DFT results

formula, symmetry, system, theory, remark, result, experimental value
Ni-Ag-Al compound NiAgAl2, "P4/mmm, no. 123", "(110) surface plane, 12.3 Å film", HSE06, -, density of electronic states g(E) within roughly 0.2 eV on either side of the Fermi level 0.206 states/eV per atom, -
Zr2NbCN2, P-3m1, -, r²SCAN+SOC, doubtful: it includes the strain energy of another functional's geometry, E_f -1.40 eV atom⁻¹, -
ZrGaSe, P4/nmm, "neutral Se-on-Ga antisite, 24-atom cell, from the pure elements", r²SCAN+SOC, doubtful: it includes the strain energy of another functional's geometry, E_f -1.45 eV, -
InAlN2 (indium aluminum nitride), "P3m1, no. 156", -, evGW0@r²SCAN, -, calculated largest gap near EF 1.675 eV; calculated occupied-unoccupied gap 1.675 eV, "Al0.5In0.5N (alloy, wurtzite, P63mc): optical gap = 2.56 eV (film, sputtered on sapphire, degenerate n-type 10^20-10^21 cm-3, Burstein-Moss shifted)"
Ta-V-Mo compound Ta3V2Mo3, "Immm, no. 71", "(010) surface plane, 9.0 Å film", HSE06, doubtful: it includes the strain energy of another functional's geometry, E_surf 2.89 J/m^2, -
Cd4HgSe5, I-4m2, "(100) surface, 4.3 Å film", r2SCAN, -, E_surf 0.28 J/m^2, -
Na3LaCl6, R-3, -, mBEEF, -, calculated VBM–CBM gap 4.78 eV, -
CuAu-ordered copper indium sulfide, -, "phosphorus-for-sulfur substitution, 1 in 16", HSE06, -, calculated largest gap near EF 1.002 eV; calculated occupied-unoccupied gap 0.000 eV, "undoped CuInS2 (tetragonal, I-42d): band gap = 1.5 eV (direct)"
BaIrIn4, Pmma, "Ge substituting for In (next to 2 Ir), 1 in 16", HSE06, -, density of electronic states g(E) within roughly 0.4 eV on either side of the Fermi level 0.240 states/eV per atom, -
Zr-Co-Cu compound ZrCoCu2, "Fmmm, no. 69", -, BEEF-vdW, -, density of electronic states g(E) within roughly 0.4 eV on either side of the Fermi level 0.391 states/eV per atom, -
Hf-Zr-Nb-Zn compound HfZr2NbZn8, "Cm, no. 8", "neutral zinc-on-zirconium antisite (next to 1 Hf, 12 Zn and 3 Zr), 36-atom cell, from the pure elements", r²SCAN+SOC, doubtful: it includes the strain energy of another functional's geometry, E_f 0.50 eV, -
Ru-Rh-Co-Al compound Ru3Rh2CoAl6, "Immm, no. 71", -, MACE-MPA-0 (machine-learned potential), -, E_f -0.83 eV atom⁻¹, -
SScSe, "P-1, no. 2", -, r2SCAN, -, E_f -1.73 eV atom⁻¹, -
In3P2Sb(110) surface, "Cmc21, no. 36", 4.2 Å film, HSE06, -, mean nearest-neighbour (NN) spacing 2.542 Å; film thickness t from the outermost nuclear positions 3.207 Å; shortest interatomic contact 2.491 Å, -
Ca-Ir-In compound Ca2Ir2In, "P4/mbm, no. 127", "(100) surface plane, 13.7 Å film", HSE06, -, vacuum work function 2.84 eV, -
Cd2Mg2Se3Te, "R3m, no. 160", -, PBEsol, -, bulk modulus B0 46 GPa, -
AsNaNiO4, "P-1, no. 2", "neutral oxygen monovacancy (3-fold site), 42-atom cell", r2SCAN, -, total spin magnetic moment of the cell 12 μ_B; maximum local spin moment 1.685 μ_B, -
BeZnS2 (beryllium zinc sulfide), "Pmc21, no. 26", -, HSE06, -, calculated lowest direct band-gap energy E_dir 4.459 eV; mh* (harmonic average over directions) 0.581 m_0, -
Co-Cu compound Co6Cu, "C2/m, no. 12", "(001) surface plane, 14.7 Å film", PBEsol, -, vacuum work function 4.57 eV, -
Al3AsInPSb2, "Amm2, no. 38", -, OFR2, -, mh* (harmonic average over directions) 0.211 m_0; excess enthalpy over a mechanical mixture of Amm2 Al4PAsSb2 and Amm2 In4PAsSb2 17.83 meV per atom, -
Ge4SeSn4Te7, "P1, no. 1", -, r2SCAN, -, unit-cell edge length a 4.307 Å; b 7.500 Å; c-axis length 15.23 Å, -
rock-salt scandium monoselenide, -, "tantalum-for-scandium substitution, 1 in 16", HSE06, -, density of electronic states g(E) within roughly 0.4 eV on either side of the Fermi level 0.475 states/eV per atom, -
HfS2, -, "Ti substituting for Hf in a sheet, 25% Ti", HSE06, -, "geometric thickness (center to center of the outermost atoms) 2.908 Å; ⟨dNN⟩ (dopant site, 6-fold coordination) 2.450 Å; per-atom area change ΔA/A0 -2.985 %", -
Co-Pd-Ni compound Co2PdNi2, "I4/mmm, no. 139", "(101) surface plane, 10.0 Å film", PBEsol, -, vacuum work function 4.64 eV, -
Sc4TaPN4, Immm, -, r2SCAN, -, mean atomic volume 12.4 Å³/atom, -
Ag3HfF7 (silver hafnium fluoride), "Cm, no. 8", -, PBEsol, -, average high-frequency dielectric constant 3.243; orientationally averaged refractive index in the long-wavelength limit 1.801, -
MgCdHgTe3, Cm, "(010) surface, 4.6 Å film", r2SCAN, -, E_vac − E_VBM 5.68 eV, -
As2BiSeY4, "P2/m, no. 10", "neutral arsenic monovacancy (site 2 of 2), 32-atom cell, from the pure elements", HSE06, doubtful: it includes the strain energy of another functional's geometry, E_f 4.34 eV, -
Au8Ag3, C2/m, "(100) surface, 4.4 Å film", r2SCAN, -, density of electronic states g(E) within roughly 0.2 eV on either side of the Fermi level 0.270 states/eV per atom, -
tetragonal LLF(001) surface, -, 10.5 Å film, WC, -, conduction band minimum below the vacuum level 1.78 eV, -
Mg-La-Pt-Pd compound Mg4La2PtPd, "Amm2, no. 38", "lutetium-for-lanthanum substitution (next to 10 Mg and 3 Pd), 1 in 6", HSE06, -, density of electronic states g(E) within roughly 0.4 eV on either side of the Fermi level 0.454 states/eV per atom, -
TiIrPt, P63/mmc, -, LDA, -, density of electronic states g(E) within roughly 0.2 eV on either side of the Fermi level 0.640 states/eV per atom, -